Computed values

BuPO3H2 adsorbed on bare Mo(110), coverage 0.65 per nm², intact by vdW-DF2 => shortest bond from adsorbate O to surface Mo 2.37 Å